DD-RSH-CAM predicts that the Ag_i defect in 4H-SiC has a r_min(Ag–C), charge state q = +2 of 1.94 Å and a r_min(Ag–C), charge state q = +1 of 1.95 Å.